Simulation summary

Within PBEsol, the (100) K5Sr2Bi3 surface (I4/mmm, No. 139) (5.7-Å-thick slab) is found to have a mean NN distance of 3.446 Å, a distance between the top and bottom atomic planes of the slab of 8.791 Å and a shortest interatomic distance of 3.311 Å.

Within PBE, Zn substituting for Al (next to 3 As and 1 Sb) in Al2AsSb (R3m) (1 in 14) is found to have a lattice constant a of 4.203 Å, a c-axis length of 20.94 Å, a mean distance between the dopant and its 4 nearest neighbours of 2.573 Å and a volumetric strain based on volume per atom of -0.489 %.

Within HSE06, the (0001) 4H-Ge surface (H-capped slab of thickness 20.0 Å) is found to have a computed bandgap of 0.63 eV.

Within PBEsol, the (100) PdNiGeSi surface (Pmn2_1, No. 31) (5.2-Å-thick slab) is found to have a mean NN distance of 2.308 Å, a distance between the top and bottom atomic planes of the slab of 3.475 Å and a shortest interatomic distance of 2.246 Å.

A sheet of BiSbSeTe2 (R3m) (3 layers) was studied in PBE+D3(BJ) (remark: doubtful), where its electron affinity equals 4.21 eV.

A (111) film of Rb2S (about 9 Å thick) was studied in PBE, where its lattice constant a equals 5.537 Å, its mean NN distance equals 3.391 Å and its thickness between the outermost atoms equals 6.798 Å.

Within PBE, NaAg3C2O6 (P-3m1, No. 164) (remark: doubtful: the cell and its end members may not have kept one structure) is found to have a ΔH_mix relative to Na2CO3 (P63/mmc) and Ag2CO3 (P63/mmc) of -15.69 meV per atom.

Within vdW-DF-cx, TeSe5 (C2, No. 5) (remark: doubtful: it relaxed to a cell whose proportions differ from the given one's by over 8%) is found to have a formation enthalpy of -0.01 eV atom⁻¹.